Computed values

formula  system  functional  remark  number of s electrons gained within the atom's sphere on introducing the defect
amorphous gallium-zinc oxide (5:1 Ga:Zn)  Ga atom (with a share of the trapped electrons; neighbours O at 1.92, 1.93 and 1.99 Å; nearest metal Ga at 2.53 Å; 1.47 Å from the defect) at an O vacancy (charge 0; the missing O was bonded to 3 Ga; nearest metals Ga at 1.5 Å, Ga at 1.6 Å, Ga at 2.3 Å, Ga at 3.4 Å and Ga at 3.4 Å)  r²SCAN  a learned potential made the glass  0.13
amorphous In-Ga oxide (In:Ga = 1:2)  In atom (with a share of the trapped electrons; neighbours O at 2.06, 2.12, 2.36 and 2.36 Å; nearest metal Ga at 2.60 Å; 3.05 Å from the defect) at interstitial H (charge -1; as a hydroxyl; nearest metals Ga at 2.5 Å, Ga at 2.6 Å, In at 2.8 Å, In at 3.0 Å and In at 3.1 Å)  r²SCAN  a learned potential made the glass; metals trap two of the electrons, and in HSE06 such forms are almost never as stable as charge +1; includes a lasting rearrangement of the glass  0.15
amorphous In-Ga oxide (In:Ga = 1:5)  Ga atom (with a share of the trapped electrons; neighbours O at 1.87, 1.88 and 1.91 Å; nearest metal Ga at 2.38 Å; 4.16 Å from the defect) at interstitial H (charge -1; as a hydroxyl; nearest metals Ga at 2.6 Å, Ga at 2.6 Å, Ga at 2.8 Å, Ga at 2.8 Å and In at 3.0 Å)  r²SCAN  a learned potential made the glass; the structure isn't a minimum in HSE06; metals trap two of the electrons, and in HSE06 such forms are almost never as stable as charge +1; includes a lasting rearrangement of the glass  0.12
amorphous indium-zinc oxide (1:5 In:Zn)  Zn atom (with a share of the trapped electrons; neighbours O at 1.94, 1.97 and 2.01 Å; nearest metal In at 2.50 Å; 3.86 Å from the defect) at interstitial H (charge -1; as a hydroxyl; nearest metals Zn at 2.5 Å, Zn at 2.6 Å, Zn at 2.6 Å, Zn at 2.7 Å and In at 2.7 Å)  r²SCAN  a learned potential made the glass; it may ionize in a larger cell; metals trap two of the electrons, and in HSE06 such forms are almost never as stable as charge +1; includes a lasting rearrangement of the glass  0.11